Calculated properties

According to r2SCAN, orthorhombic Ba$_{3}$LaO$_{4}$ (barium lanthanum oxide) [Pmn2$_{1}$] has a mass density of 5.30 g/cc. According to r²SCAN+rVV10, orthorhombic AgHgBr$_{3}$ (silver mercury bromide) [Cmc2$_{1}$] (remark: elastically unstable) has a mass density of 6.25 g/cc. At the r2SCAN level, chinleite-(Nd) (NaNd(SO$_{4}$)$_{2}$·H$_{2}$O) shows a mass density of 3.46 g/cc. At the r2SCAN level, monoclinic SrInNbO$_{5}$ (strontium indium niobium oxide) [C2/c] shows a mass density of 5.21 g/cc. According to r2SCAN, orthorhombic USeS [Pnma] has a mass density of 8.66 g/cc. According to r2SCAN, Sr4GaBi [C2/c] has a mass density of 4.32 g/cc. According to r2SCAN, tetragonal In$_{8}$Sb (indium antimonide) [I4/mmm] has a mass density of 7.13 g/cc. At the r²SCAN+U level, rhombohedral Ba$_{4}$LaMn$_{3}$O$_{12}$ (barium lanthanum manganese oxide) [R$\bar{3}$m] shows a mass density of 5.95 g/cc.